DFT results

SiTe2 in R3 | r2SCAN+rVV10, harmonic | r2SCAN frequency of the lowest optical mode at Γ (negative values denote imaginary frequencies): 43 cm-1 | ω_max(Γ) (r2SCAN, no LO-TO splitting): 381 cm-1 | lowest r2SCAN vibrational frequency among modes that double the unit cell (negative for an imaginary mode): 19 cm-1 | maximum phonon frequency (r2SCAN): 396 cm-1 | avg. phonon freq. (DFT, r2SCAN): 169 cm-1 | r2SCAN ratio of the top to the bottom of the first phonon gap (1 if gapless): 1.29